Calculated properties

LaNi₂PC (Cmcm, orthorhombic) | DFT-PBEsol | electronic DOS in a window of about ±0.2 eV centered on the Fermi energy 0.787 states/eV per atom
MoIr₅ (Cmmm, orthorhombic) | DFT-PBEsol | lowest optical-branch frequency at the BZ center (negative for an imaginary mode) 106.5 cm⁻¹